Calculated properties

- CuGePSe [R3m], (11-20) surface, 9.6 Å film: r²SCAN+SOC ionization potential 4.97 eV
- F4NiSr, thin (010)-oriented layer, thickness ≈ 7 Å, indices referred to the ordered cell, Cl substituted for the outermost F: PBEsol ionization potential 6.51 eV
- tetragonal CdHgTe2(1 1 0) slab [No. 122], 6.9 Å thick film: PBEsol ionization potential 5.06 eV
- Cd2ZnS2Te [Cm], (010) surface, 6.2 Å film: BEEF-vdW ionization potential 5.87 eV
- In2AlGaS3Se, sheet: TPSS (remark: doubtful) ionization potential 6.27 eV
- HfPtSe6Sn, neutral Se on the Pt site in a sheet, 36 atoms per supercell: r²SCAN+D3(BJ)-ATM ionization potential 6.12 eV
- tetragonal As4BeSn2Zn(1 0 0) slab [No. 121], 11.5 Å thick film: r2SCAN ionization potential 4.52 eV
- trigonal Ga2PSb(11-20) slab [No. 156], 4.1 Å thick film: HSE12+SOC ionization potential 5.84 eV
- tetragonal F4Fr2Mg(1 0 0) slab [No. 139], 4.2 Å thick film: PBEsol ionization potential 6.24 eV
- Cd2SSe [Pmmn], (001) surface, 7.8 Å film: r²SCAN+rVV10 ionization potential 5.21 eV
- monoclinic Ca2O5W(0 0 1) slab [No. 5], 5.4 Å thick film: BEEF-vdW ionization potential 5.44 eV
- monoclinic MgS4Zn3(0 1 0) slab [No. 8], 5.8 Å thick film: r2SCAN ionization potential 6.43 eV
- cubic Ba2CaO6Se(1 1 0) slab [No. 225], 11.5 Å thick film: LDA ionization potential 5.27 eV
- monoclinic HfSeTe [No. 6], 2D sheet, number of layers: 1: HSE12s ionization potential 5.15 eV
- BeSb2Sn, thin (110)-oriented layer, thickness ≈ 11 Å, indices referred to the ordered cell, As substituted for the outermost Sb: HISS ionization potential 5.16 eV
- orthorhombic CdTe3Zn2(1 0 0) slab [No. 36], 19.7 Å thick film: GAM ionization potential 5.17 eV
- orthorhombic GaO3V(0 1 0) slab [No. 63], 6.0 Å thick film: HSE06 (remark: not the ground state) ionization potential 5.40 eV
- NaHClBr [Cm], (010) surface, 4.4 Å film: r2SCAN ionization potential 7.46 eV
- monoclinic CdPb3SSe3(0 1 0) slab [No. 8], 6.3 Å thick film: HLE16 ionization potential 5.64 eV
- orthorhombic Ca2MgS3(0 1 0) slab [No. 71], 13.8 Å thick film: LDA ionization potential 5.20 eV
- SrLaAgSTe2 [Cmcm], (010) surface, 7.2 Å film: r²SCAN+D3(BJ)-ATM ionization potential 4.26 eV
- orthorhombic AgScSe2(0 0 1) slab [No. 19], 13.1 Å thick film: vdW-DF-cx ionization potential 5.81 eV
- anticotunnite Li2O(0 0 1) slab, 11.7 Å thick film: rev-vdW-DF2 ionization potential 4.12 eV
- monoclinic F2H3K5(0 1 0) slab [No. 12], 5.8 Å thick film: PBEsol ionization potential 3.46 eV